Simulation summary

compound	space group	system	functional	remark	E$_{form}$ [eV]
Si3C	P-3m1	neutral Si vacancy (next to 4 Si), 32-atom cell, Si-rich	r2SCAN-L	doubtful	0.8